Calculated properties

PdZn5(1 1 0) surface (Amm2), 7.0 Å film
functional: HSE06 hybrid DFT
computed band gap: 0.00 eV

Y2Co2Zn (Immm), (100) surface, 8.1 Å film
functional: HISS
computed band gap: 0.00 eV

Na2CdSiSe4(1 0 0) surface (I-42m), 11.2 Å film
functional: HISS
computed band gap: 3.36 eV

B4CO4, (110) slab, about 12 Å thick (on the ordered crystal's own axes)
functional: HISS
computed band gap: 6.57 eV

CdZn2S3 (R3m)
functional: HSE06 hybrid DFT
computed band gap: 2.63 eV

Fr3HBrF (C2/m)
functional: DFT (PBEsol)
computed band gap: 2.26 eV

BaCuSi (P4/nmm)
functional: HSE06 hybrid DFT
computed band gap: 0.00 eV

Rh2PdPtO4 (P2/m)
functional: WC
computed band gap: 0.00 eV

Mn2Pd3Au6 (C2/m)
functional: DFT (PBEsol)
computed band gap: 0.00 eV

MnPt7Ge2 (I4/mmm)
functional: PBEsol+DMFT
computed band gap: 0.00 eV

Zr2MoB6 (P6/mmm)
functional: HSE06 hybrid DFT
computed band gap: 0.00 eV

Zr3Si2Ge (C2/c)
functional: DFT-LDA
computed band gap: 0.00 eV

MgYRh(0 1 0) surface (Pnma), 8.1 Å film
functional: r2SCAN meta-GGA
computed band gap: 0.00 eV

Sb2Se3 (P21/m), (010) surface, 6.0 Å film
functional: DFT (PBEsol)
computed band gap: 0.92 eV
lab value: bulk Sb2Se3 (orthorhombic, Pnma): band gap 1.2 eV

Rh3Co2Al5 (P2/m)
functional: r2SCAN meta-GGA
computed band gap: 0.00 eV

Cu3AgMo2Te8 (F222)
functional: HSE06 hybrid DFT
computed band gap: 0.57 eV

Rh6Zn5B (Immm)
functional: r2SCAN meta-GGA
computed band gap: 0.00 eV

Cs2TlCl5 (I4mm), (100) surface, 15.4 Å film
functional: HISS+SOC
computed band gap: 4.09 eV

Y2CuGa(1 1 0) surface (P4/mmm), 4.9 Å film
functional: DFT (PBEsol)
computed band gap: 0.00 eV

Sr2PtH6 (Cmce)
functional: DFT (PBEsol)
computed band gap: 0.94 eV

PtPdTe2Se2 (Pc), (010) surface, 19.6 Å film
functional: HSE06 hybrid DFT
computed band gap: 0.00 eV

PdHg(0 0 1) surface (P213), 10.4 Å film
functional: WC
computed band gap: 0.00 eV

scheelite-type lithium scandium tetrafluoride
functional: HSE06 hybrid DFT
computed band gap: 8.82 eV

CrAlSe3 (P21/m), isolated sheet, 1 layer
functional: r2SCAN+rVV10
computed band gap: 1.20 eV